{"compound": "K3Nd(PO4)2", "space_group": "P21/m", "method": "DD-r2SCANH", "remark": "4f levels left out", "energy by which the lowest direct gap exceeds the band gap with the DD-r2SCANH functional [eV]": 0.04}
{"compound": "LaNi3Ge2", "space_group": "Imma, no. 74", "method": "r2SCAN meta-GGA", "volume [Å^3/atom]": 15.7}
{"compound": "pyrophanite (manganese metatitanate)", "system": "neutral oxygen monovacancy", "method": "r2SCAN+U", "net moment change per monovacancy (ΔM_vac) [μ_B]": 0.00}
{"compound": "BaTe2O6", "space_group": "Cmcm, no. 63", "method": "HSE06 hybrid DFT", "computed smallest direct gap [eV]": 4.00, "computed E_g (with SOC) [eV]": 3.43}